Simulation summary

At the HSE06 level, yttrium at the aluminum position neighboring zirconium at the aluminum position in wurtzite AlN [P6₃mc, no. 186] (charge 0, spin 1/2, about Cs symmetry, nucleus: Al with 4 N at 1.87 to 1.93 Å, 3.0 Å from the atom with the most spin) (remark: the isotropic part lacks core polarization) shows an isotropic ²⁷Al hyperfine coupling a of 28.8 MHz and an axial ²⁷Al hyperfine coupling b (A∥ = a + 2b) of 0.90 MHz.